Calculated properties

formula; space group; case; theory; remark; result
ScNbSi; I4/mmm; (100) surface, 3.8 Å film; DFT-r2SCAN; -; work function 3.45 eV
Ge2IrLa; -; (001)-oriented film, approx. thickness 9 Å, Pt instead of the outermost Ir; BEEF-vdW; -; DOS near E_F (about ±0.2 eV) 0.486 states/eV per atom
IrLaPd; Imma, #74; -; DFT-r2SCAN; -; "a-axis lattice constant 5.424 Å; unit-cell parameter b 5.484 Å; lattice parameter c 7.798 Å; crystal density 12.53 g/cm3; nearest-neighbor distance averaged over all atoms 2.884 Å; average bond length from Pd to its 6 closest atoms 2.732 Å"
Cs3MnH5; I4/mcm; Rb substituting for Cs (8-fold site), 1 in 12; DFT-r2SCAN; -; energy of substitution 0.07 eV
PdSiSr; P213, #198; Pt substituting for Pd (PtPd), on 1 of 16 sublattice sites; DFT-HSE06; -; energy of substitution -0.74 eV
CuAgIn2Sn2Se8; Imm2; -; DFT-HSE06; -; formation energy per atom -0.47 eV per atom
Cd3Hg2Se2Te3; Cm, #8; -; DFT-PBEsol; -; bulk modulus K 45 GPa
AgScSe4Sn2; P2/m, #10; Mn substituting for Ag (MnAg), on 1 of 4 sublattice sites; DFT-HSE06; doubtful: the moment doesn't fit the electron count, so bands are partly filled on this k-mesh; "calculated largest eigenvalue gap in the neighborhood of the Fermi level 0.735 eV; calculated HOMO-LUMO energy gap ΔE_HL 0.000 eV; total spin magnetic moment of the cell 5.005 μ_B; maximum local spin moment 4.497 μ_B"
La2OSn; -; (001)-oriented film, ~9 Å thick, indexed on the ordered crystal's axes, outermost La replaced by Y; DFT-PBEsol; -; "nearest-neighbor distance averaged over all atoms 2.511 Å; out-of-plane distance between the outermost atoms 5.845 Å; substituent–host NN distance in the slab 2.106 Å"
O8SnTi3; P2, #3; -; GW (G₀W₀@r2SCAN); -; calculated band gap E_g 4.04 eV
Ga2SbY; P4/mmm, #123; -; DFT-r2SCAN; -; DOS near E_F (about ±0.4 eV) 0.340 states/eV per atom
Ge8MoTaW2; Pm, #6; neutral Ge vacancy defect (VGe) (site 2 of 8), 24 atoms/cell; DFT-PBEsol; -; DOS near E_F (about ±0.4 eV) 0.390 states/eV per atom
Cu3AlIn2Se6; C2; -; r2SCAN+D3(BJ); -; bulk modulus K 30 GPa
Nb3Ru5Ta2; P2/m, #10; neutral Ta vacancy defect (VTa), 30-atom cell, μ_i = μ_i(pure element); DFT (LDA); doubtful: it includes the strain energy of another functional's geometry; formation energy 3.99 eV
BaSr8Ca4; I4/m; (100) surface, 7.4 Å film; r2SCAN+SOC; -; DOS near E_F (about ±0.2 eV) 1.285 states/eV per atom
L10 AlMn; -; Mg substituting for Mn (MgMn), on 1 of 16 sublattice sites; DFT-HSE06; doubtful; energy of substitution 0.39 eV
Sc4As3Se; Cmmm; S substituting for Se, 1 in 4; PET-OMat-S (machine-learned potential); -; energy of substitution -0.37 eV
CuPd2Sn; P4/mmm, #123; neutral antisite Sn on the Pd sublattice (SnPd), 32 atoms/cell; r2SCAN+D3(BJ)-ATM; -; DOS near E_F (about ±0.4 eV) 0.411 states/eV per atom
AsI6KNa2; R3, #146; neutral antisite K on the Na sublattice (KNa) (site 2 of 2), 40 atoms/cell; DD-r2SCANH; -; "calculated largest eigenvalue gap in the neighborhood of the Fermi level 4.164 eV; calculated HOMO-LUMO energy gap ΔE_HL 4.164 eV"
Ge7SbSi16; C2/m, #12; closely spaced dopants; DFT-HSE06; doubtful: it includes the strain energy of another functional's geometry; defect pairing energy (negative when pairing is favourable) 0.249 eV
La2Ni3Si2 (001) surface; C2/m, #12; 5.9 Å thick; DFT-HSE06; -; calculated band gap E_g 0.00 eV
In5Ir2 (001) surface; C2/c, #15; 7.6 Å thick; BEEF-vdW; -; DOS near E_F (about ±0.2 eV) 0.456 states/eV per atom
CdF6Hf (001) surface; Fm-3m, #225; 4.2 Å thick; DFT-PBEsol; -; E_vac − E_CBM 4.88 eV
O2V (110) surface; Cmcm, #63; 14.0 Å thick; HSEsol; doubtful: this k-mesh is coarse for a metal; E_vac − E_CBM 3.61 eV